## Ti2TaAl5 in Pmm2
rev-vdW-DF2 results
density of states within about 0.2 eV of the Fermi level: 0.477 states/eV per atom

## rhombohedral ZrTeHBr in R3m, #160
HSE06+D3 results
theoretical smallest direct gap: 2.497 eV

## Sr6Te5Se in C2/m
PBEsol results
bulk modulus: 37 GPa

## ZnScAlSSe3 in P1
r²SCAN results
energy of formation: -1.25 eV/atom